Task: estimate the DD-RSH-CAM result for Cd substituting for Zn in ZnWO4 in P2/c (1 in 4).
Answer: theoretical widest band gap in the vicinity of the Fermi level 5.591 eV and theoretical highest occupied to lowest unoccupied eigenvalue gap 5.591 eV